First-principles data

| compound | space group | system | theory | remark | core-level Sc 2p binding-energy shift (relative to the same site in the perfect crystal) [eV] | core-level Sc 2p binding-energy shift (relative to the mean over Sc's sites in the perfect crystal) [eV] |
|---|---|---|---|---|---|---|
| cubic Sc2O3 | Ia-3, #206 | vacant oxygen site (Va_O), charge +2, atom: Sc with 5 O at 1.96 to 2.09 Å, 2.3 Å from the defect | HSE06 ΔSCF on r²SCAN geometries | such values missed their lab check, which had only other elements | 0.45 | 0.54 |